Computed values

1. BN in F-43m, temperature: 300, grain: 2: r2SCAN+rVV10 phonon thermal conductivity κph in the direction where it is highest, from the Boltzmann equation with r2SCAN at 300 K 867.82 W m⁻¹ K⁻¹, isotropic average of the lattice thermal conductivity tensor at 300 K without isotopic disorder (phonon Boltzmann equation, r2SCAN meta-GGA) 1912.05 W m⁻¹ K⁻¹, fractional four-phonon contribution to the inverse lifetime of heat-carrying phonons at 300 K from Boltzmann transport theory at the r2SCAN level 1.0 %, r2SCAN BTE mean free path Λ50 at 50% thermal conductivity accumulation at 300 K 324.8 nm, κ_lat along the a axis at 300 K from the phonon Boltzmann equation in r2SCAN 867.82 W m⁻¹ K⁻¹, r2SCAN lattice thermal conductivity κL in the b direction at 300 K from the phonon Boltzmann equation 867.82 W m⁻¹ K⁻¹ [measured: thermal conductivity 7.4 W/(cm K) (zincblende)]
2. Mo7Mn2Zn3Mg3ON14 in #156: r2SCAN meta-GGA density ρ 7.15 g/cm3, decomposition energy ΔEd (compound minus competing phases) 20 meV per atom
3. HfLuN2 in #166: r2SCAN meta-GGA cell volume per atom 12 Å^3/atom
4. CoNiAgO4 in #31: HSEsol calculated smallest valence-to-conduction band separation at the same k-point 2.20 eV, density ρ 6.02 g/cm3, decomposition energy ΔEd (compound minus competing phases) 92 meV per atom
5. cobalt digermanide in #64: r2SCAN meta-GGA B0 145 GPa
6. CuScO2 in R-3m, temperature: 300: Boltzmann equation in PET-MAD, on a structure that the potential relaxed and DFT didn't relative weight of the Wigner coherence term in κ_lat at 300 K (BTE with an ML interatomic potential) 0.70 %, four-phonon scattering fraction for heat-carrying phonons at 300 K (BTE, MLIP) 15.0 %, thermal-conductivity-weighted median phonon mean free path at 300 K from the BTE with a machine-learning interatomic potential 72.7 nm, phonon thermal conductivity along a at 300 K from the BTE with MLIP force constants 18.49 W m⁻¹ K⁻¹, MLIP-BTE κl ∥ b at 300 K 18.49 W m⁻¹ K⁻¹, lattice thermal conductivity along [001] at 300 K obtained by solving the BTE with MLIP force constants 34.81 W m⁻¹ K⁻¹
7. GaMg3O2 in #194: r2SCAN meta-GGA density ρ 3.95 g/cm3, decomposition energy ΔEd (compound minus competing phases) 121 meV per atom, E_coh per atom 4.19 eV per atom, density of states at the Fermi level 0.10 per eV per atom
8. NbSrO3 in #62: r2SCAN meta-GGA energy width ΔE of the transparent range above the lowest plasmon resonance 2.72 eV, spectral bandwidth of optical hyperbolicity 0.00 eV, CIELAB chroma 88, CIE 1976 lightness (L*) 63, a* 48, colour coordinate b* 74
9. TlPdTe in Pnma: r2SCAN meta-GGA cell volume per atom 29 Å^3/atom
10. Al3Si9O3N13 in #176: DD-r2SCANH DD-r²SCANH Eg(min. direct) − Eg(fundamental) 0.00 eV
11. lithium triniobate in #15: HSE06 hybrid DFT total (electronic + ionic) dielectric constant 31 [measured: LiNb3O8 (P21/c): static permittivity 34 (ceramic, at microwave frequency)]
12. Os3NiLa2 in #166: Meep, on r2SCAN 248 nm extinction ratio as a wire-grid polarizer 29.6 dB, TM transmittance of the wire-grid polarizer at 248 nm 51 %